DFT results

| Crystal | Space group | Case | Functional | Remark | Result |
|---|---|---|---|---|---|
| Li2CuAs | No. 225 | - | WC | - | density of states within about 0.2 eV of the Fermi level 0.304 states/eV per atom; mean Fermi velocity 5.846 10⁵ m/s |
| Fe2Pt3Ni3 | C2/m | +1% biaxial strain in the (001) plane | DFT-PBE | - | density of states within about 0.2 eV of the Fermi level 1.070 states/eV per atom; spin polarisation near the Fermi level -56.07 %; largest spin moment on one atom 2.828 μB; energy relative to the unstrained cell 2.866 meV/atom; mean in-plane stress, positive in tension 3.519 GPa |
| PtAgCuAl | Pmmm | at 9 GPa | DFT-PBE | - | density of states within about 0.2 eV of the Fermi level 0.361 states/eV per atom |
| ZrVSe4 | No. 123 | - | DFT-PBE | - | density of states within about 0.2 eV of the Fermi level 0.391 states/eV per atom; spin polarisation near the Fermi level 49.90 %; largest spin moment on one atom 1.882 μB |
| NiCoO2 | No. 166 | - | DFT-PBEsol | doubtful | density of states within about 0.2 eV of the Fermi level 0.482 states/eV per atom |
| FeMn2 | No. 164 | - | MS2 | doubtful | density of states within about 0.2 eV of the Fermi level 1.736 states/eV per atom; mean Fermi velocity 2.857 10⁵ m/s |
| Co3Cu3Cd2N2 | No. 115 | - | DFT-r2SCAN | - | density of states within about 0.2 eV of the Fermi level 0.368 states/eV per atom; spin polarisation near the Fermi level -49.12 %; largest spin moment on one atom 1.219 μB |
| RuCuAl4 | No. 123 | applied [100]–[001] shear of +6.75% | DFT (LDA) | - | density of states within about 0.2 eV of the Fermi level 0.346 states/eV per atom |
| ordered PtSi0.5Ge0.5 | No. 26 | fixed Ni2SiGe cell | DFT-PBE | - | density of states within about 0.2 eV of the Fermi level 0.194 states/eV per atom |
| Cu2NiSn | Fm-3m | - | TPSS | - | density of states within about 0.2 eV of the Fermi level 0.421 states/eV per atom; mean Fermi velocity 7.582 10⁵ m/s |
| TiWAl | Fmm2 | -2.4% uniaxial strain along [010] | DFT-PBE | - | density of states within about 0.2 eV of the Fermi level 0.853 states/eV per atom; energy relative to the unstrained cell 7.140 meV/atom; uniaxial stress, positive in tension -5.745 GPa |
| Pt3Pd3GeSi2 | No. 38 | (001) plane strained biaxially by +1.2% | rSCAN | - | density of states within about 0.2 eV of the Fermi level 0.203 states/eV per atom; energy relative to the unstrained cell 1.587 meV/atom; mean in-plane stress, positive in tension 1.483 GPa |